Simulation summary

InGeS3 in C2/m / r²SCAN+D3(BJ) / electron effective mass m* 0.32 m0
ZnPbSn2O6 in R3 / PBEsol / electron effective mass m* 0.49 m0